| crystal | symmetry | functional | theoretical density [g cm⁻³] | E_hull (compound itself excluded from the hull) [meV atom⁻¹] |
|---|---|---|---|---|
| tetragonal AgAsBr6Fr2 | P4mm | r²SCAN+rVV10 | 5.56 | 13 |